First-principles data

NbN/AlN (12 ML)/GaN at a strain of −0.3% with In in channel plane 3 by PBE (remark: planes in order from the GaN) => 2DEG density 32.0 10¹²/cm², mean barrier height ⟨Φ_B⟩ 1.62 eV, minimum nitride-plane buckling 0.58 Å, depth of the two-dimensional electron system (2DES) 5.77 Å, subband level spacing ΔE_sub 1.01 eV
AlN/GaN heterostructure at +0% strain (TiC gate, 13 ML barrier, In in layer 4 of the channel) by LDA (remark: planes in order from the GaN) => 2DEG density 24.8 10¹²/cm², minimum nitride-plane buckling 0.55 Å, depth of the two-dimensional electron system (2DES) 7.44 Å, subband level spacing ΔE_sub 1.01 eV